Computed values

According to a mean-field microkinetic model on rev-vdW-DF2 (worse than guessing on published processes), thermal atomic layer deposition of Mo on the (321) face of molybdenum from dicarbonyl(η5-cyclopentadienyl)nitrosylmolybdenum and then O₂ (doses: 10 Pa for 2 s then 100 Pa for 10 s, with 5 s purges) (remark: this model missed its lab check; every site acts as a step edge in the model; the model has no sink for the precursor's carbon, so any that stays limits growth; saturation is unsure, as dense layers rebuild the surface; rests on which adsorbates are assumed to crowd each other; the precursor may go on decomposing, so the real window may end far lower; the film may be impure) has a lower bound of the atomic layer deposition temperature window, scanned over 50–400 °C of 300 °C.
At the ωB97M-V without VV10//ωB97X-D3(BJ) level, gaseous B(OiPr) (name: isopropoxoboron) shows a dipole moment μ of 4.46 D.